First-principles data

formula  space group  system  theory  remark  surface formation energy [J/m2]
GaNi2  P6_3/mmc  (11-23) surface plane, spin-unpolarized  r2SCAN meta-GGA  -  2.02
HgSiN2  Pna2_1  (110) surface plane  r2SCAN meta-GGA  may be polar  1.38
ZnPd6Zr  P4/mmm  (110) surface plane  r2SCAN meta-GGA  -  1.78
Zn2BaGe2  I4/mmm  (001) surface plane  r2SCAN meta-GGA  -  0.81
Bi6FeNb3O18  P1  (100) surface  r2SCAN meta-GGA  -  0.86
Lu2Mo2C3  C2/m  (001) surface  r2SCAN meta-GGA  -  1.77
SnSe2  Fd-3m  (210) surface plane  r2SCAN meta-GGA  -  0.27
RhMg2Ge  P6_3/mmc  (0001) surface plane  r2SCAN meta-GGA  -  0.85
NiMnP2O7  C2  (20-1) surface  r²SCAN+U  -  0.86
InNbHfC  P6_3mc  (0001) surface plane  r2SCAN meta-GGA  -  1.92
In2SeS  P3m1  (10-14) surface plane  r²SCAN+rVV10  perhaps lowered by a distortion  0.25
AgBS2  I-42d  (102) surface  r2SCAN meta-GGA  -  0.30
LuWN2  Pnma  (111) surface  r²SCAN+rVV10  -  2.69
InPd4Ge  Pmc2_1  (130) surface plane  r2SCAN meta-GGA  -  1.29
Zn3MgO4  Cm  (010) surface plane  r²SCAN+rVV10  -  1.43
GaIn3Te4  I-42m  (100) surface plane  r2SCAN meta-GGA  -  0.17
Ca3MgO  Pm-3m  (211) surface  r2SCAN meta-GGA  -  0.72
Cu2PSe3  Imm2  (010) surface  r2SCAN meta-GGA  -  0.33
Tb  P6_3/mmc  (10-15) surface plane  r²SCAN+rVV10  -  1.21
Ti5Sc3N8  R-3m  (01-12) surface plane  r2SCAN meta-GGA  -  1.42
Al2Ir6B  Fm-3m  (331) surface plane  r2SCAN meta-GGA  -  2.43
Na2Sr2Ag15  R-3m  (01-12) surface  GGA-PBEsol  -  0.83
cubic pyrochlore Nb2Cd2O7  -  (331) surface plane  r2SCAN meta-GGA  may be polar  1.28
Au4Mn  I4/m  (231) surface plane  r2SCAN meta-GGA  -  1.11